formula  space group  case  method  remark  result
Y4Ni3Bi8  P-4m2  -  LDA  -  density of states within about 0.4 eV of the Fermi level 0.584 states/eV per atom
SrLa2AlO  P2/m  N substituting for O, 1 in 6  optB88-vdW  -  density of states within about 0.4 eV of the Fermi level 0.561 states/eV per atom
ordered Zr0.75Ti0.25Rh  P4/mmm, No. 123  -  HSE12s  doubtful: it relaxed to a cell whose proportions differ from the given one's by over 8%  density of states within about 0.4 eV of the Fermi level 0.688 states/eV per atom
Co2Pt3  I4/mmm  Mn substituting for Co, 1 in 10  PBEsol  -  density of states within about 0.4 eV of the Fermi level 1.096 states/eV per atom; spin polarisation near the Fermi level -37.41 %; net spin moment of the cell 25.88 μB; largest spin moment on one atom 3.360 μB